* W7RuZr24N48 (Cm), species: N2, start: crystal: r²SCAN (remark: the crystal is unstable) mean reaction energy for full N2 release 4.44 eV per molecule